Calculated properties

We ran PET-OMat-S (machine-learned potential) on BaSrCaFeO₆ (space group No. 119) and found that its mean atomic volume is 14.0 Å³ per atom. We ran r2SCAN+D3(BJ) on tellurium dioxide (space group No. 135) and found that its onset of the high-absorption region (α ≥ 10/μm) is 4.039 eV, its R(589 nm) is 14.71 %, its refractive index n (λ = 589 nm) is 2.244, its imaginary refractive index (589 nm) is 0.000, its refractive index n (λ = 193 nm) is 2.038 and its imaginary refractive index (193 nm) is 1.566. Measurements on TeO2 (phase not stated) find a refractive index of 2.26 (single crystal, at 630 nm, anomalous Bragg diffraction geometry). When C₄H₉NO₂Se (space group No. 2) (uniaxial [010] strain of -0.5%) is calculated with r2SCAN+D3(BJ), the E(ε) − E(0) is 0.029 meV atom⁻¹ and the longitudinal stress in uniaxial tension (+) or compression (−) is -0.234 GPa. We ran r²SCAN on CaCu₂GeS₄ (space group No. 121) and found that its median optical transition energy E_med is 5.407 eV. We ran GGA-PBEsol on Y₂MnZrS₆ (space group No. 146) (120° spin spiral) and found that its net magnetic moment μ is 0.00 μ_B/atom. We ran MVS on ferberite (iron tungstate) (biaxially strained by +1.5% in the (001) plane) and found that its R(589 nm) is 11.21 %, its refractive index n (λ = 589 nm) is 1.985, its imaginary refractive index (589 nm) is 0.179, its refractive index n (λ = 193 nm) is 1.788 and its imaginary refractive index (193 nm) is 1.254. Measurements on unstrained FeWO4 (ferberite, P2/c) find a refractive index of 2.4 (at 671 nm). We ran GGA-PBEsol on CdPt₂Al (space group No. 123) and found that its C13 is 155.0 GPa, its C33 is 227.7 GPa, its C44 is 59.66 GPa, its Poisson's ratio (Hill) is 0.362, its aggregate compressional wave velocity VP is 4.191 km s⁻¹ and its vt (polycrystal) is 1.949 km s⁻¹. We ran LDA on Sn2BiAsSe2S3 (space group Cm) and found that its R(589 nm) is 57.47 %, its refractive index n (λ = 589 nm) is 3.700, its refractive index n (λ = 193 nm) is 1.113 and its imaginary refractive index (193 nm) is 1.740. When Cu₄PbSiS₄Se₂ (space group No. 8) ((001)-plane biaxial strain: -3.6%, cell clamped out of plane) is calculated with r²SCAN, the ⟨dNN⟩ is 2.225 angstrom, the shortest S nearest-neighbour distance is 2.125 angstrom and the maximum distance from S to its first-shell neighbors is 2.290 angstrom. When tungsten bronze K₂LaNb₅O₁₅ (biaxially strained by -1.2% in the (001) plane) is calculated with r²SCAN (remark: without LO-TO splitting), the highest optical phonon frequency at Γ is 949 cm⁻¹. We ran TPSS on Cs₃KAg₂As₂ (space group No. 6) and found that its ΔHf is -0.34 eV per atom. When ZrMnO4 (space group P21/c) is calculated with WC, the calculated minimum direct band gap is 0.952 eV. We ran HSE on HfPdAgAl (space group No. 131) and found that its average DOS within approximately ±0.4 eV of the Fermi level is 0.312 states/eV per atom. When Sn₅Cd₂Se₃Te₄ (space group No. 44) is calculated with r²SCAN, the average DOS within approximately ±0.4 eV of the Fermi level is 0.136 states/eV per atom. When TiMoCo₆ (space group No. 123) (ordered, space group P4/mmm, 67% unlike pairs) is calculated with EAM (force field), the mean atomic volume is 12.5 Å³ per atom. We ran WC on NbRuCoTi (space group No. 216) (remark: not the ground state) and found that its average DOS within approximately ±0.2 eV of the Fermi level is 0.722 states/eV per atom, its mean magnitude of the group velocity on the Fermi surface is 3.205 10⁵ m/s, its spin polarization ratio near the Fermi energy is 27.99 % and its maximum local spin moment is 1.215 μ_B. We ran rVV10 on C₂₈H₁₈N₆ (space group No. 2) and found that its ΔHf is 0.00 eV per atom. When Cd₂MnPN₄ (space group No. 38) (same cell size and shape as Zn₂MnPN₄) is calculated with GGA-PBEsol, the Voigt–Reuss–Hill shear modulus is 24.50 GPa, the Hill Young's modulus EH is 71.60 GPa, the maximum local spin moment is 2.893 μ_B, the Poisson's ratio (Hill) is 0.461, the aggregate compressional wave velocity VP is 6.864 km s⁻¹ and the vt (polycrystal) is 1.841 km s⁻¹. We ran revTPSS on palladium disulfide (space group No. 58) (biaxially strained by +3.6% in the (100) plane) and found that its average DOS within approximately ±0.2 eV of the Fermi level is 0.573 states/eV per atom. We ran MS2 on MgAuB4 (space group P6/mmm) and found that its mean atomic volume is 9.8 Å³ per atom. We ran r²SCAN on Ba3Ga4Ge2 (space group C2/m) and found that its average DOS within approximately ±0.2 eV of the Fermi level is 0.389 states/eV per atom. We ran PBEsol+DMFT on Mn₅Ga₃ (space group No. 140) and found that its calculated band gap is 0.00 eV. When NiCuAl2 (space group P4/mmm) (+2% biaxial strain in the (001) plane) is calculated with r²SCAN, the unit-cell parameter a is 2.960 angstrom, the length of lattice vector c is 5.694 angstrom, the density is 5.864 g/cm³, the ⟨dNN⟩ is 2.515 angstrom, the shortest Al nearest-neighbour distance is 2.497 angstrom and the maximum distance from Al to its first-shell neighbors is 2.970 angstrom. When Ba₄NiBiO₈ (space group No. 65) is calculated with SevenNet-0 (machine-learned potential) (remark: without LO-TO splitting), the highest optical phonon frequency at Γ is 551 cm⁻¹. When C₂H₆Hg (space group No. 14) (at 1.5 gigapascals) is calculated with r2SCAN+D3(BJ), the CBM effective mass is 0.83 m_0. When ScFeC₂ (space group No. 38) (biaxially strained by +0.8% in the (001) plane) is calculated with GGA-PBEsol, the maximum distance from Sc to its first-shell neighbors is 2.836 angstrom and the perpendicular strain ε⊥ along the (001) normal is -0.635 %. When C₁₀H₁₄O₄Pt (space group No. 2) (at 2 gigapascals) is calculated with r2SCAN+D3(BJ)-ATM+SOC (remark: doubtful), the orientationally averaged effective hole mass (harmonic average) is 1.900 m_0. We ran GGA-PBEsol on La₃ScAl₅Ga₆ (space group No. 22) and found that its ΔHf is -0.54 eV per atom. When BaCaGeS₄ (space group No. 11) (uniaxial [100] strain of -2%) is calculated with PET-OMat-S (machine-learned potential), the mean atomic volume is 26.1 Å³ per atom. When magnesium antimonate (space group No. 162) is calculated with MACE-MPA-0 (machine-learned potential), the Voigt–Reuss–Hill shear modulus is 57.65 GPa, the Hill Young's modulus EH is 147.3 GPa, the C11 is 259.2 GPa, the C12 is 107.2 GPa, the C13 is 47.03 GPa and the C33 is 141.2 GPa. We ran GGA-PBEsol on Ba₂Sr₂LiZn (space group No. 38) (same cell size and shape as Ba₂Ca₂LiZn) and found that its average DOS within approximately ±0.2 eV of the Fermi level is 1.153 states/eV per atom. We ran rev-vdW-DF2 on zirconium diselenide (space group No. 166) (same cell size and shape as SnSe₂) and found that its Voigt–Reuss–Hill shear modulus is 15.33 GPa, its Hill Young's modulus EH is 38.66 GPa, its C11 is 93.27 GPa, its C12 is 16.47 GPa and its C13 is 7.91 GPa.